harmonic transition-state theory on optB88-vdW//rev-vdW-DF2 predicts that the transfer of one chlorine atom from adsorbed MoOCl to the Mo/N-terminated β-Mo2N(001) surface to leave adsorbed MoO (remark: the same calculation in rev-vdW-DF2 missed its lab check on barriers; the saddle has no imaginary mode on a rigid slab) has a log10 of the forward rate constant in s⁻¹ (200 °C) of 2.0, a log10 of the forward rate constant in s⁻¹ (300 °C) of 4.0, a log10 of the forward rate constant in s⁻¹ (400 °C) of 5.3 and a log10 of the backward rate constant in s⁻¹ (300 °C, per site at unit coverages) of 11.2.